We ran DD-r²SCAN on a vacancy–B defect pair (V(Ga)–B(Ga)) in hexagonal GaN (in its lowest form at each charge) (remark: not checked against measurements) and found that its transition level above valence band (-1/-2) is 2.18 eV, its pressure coefficient of the transition level's height above the valence band (-1/-2) is 4 meV/GPa and its pressure coefficient of the transition level's depth below the conduction band (-1/-2) is 34 meV/GPa.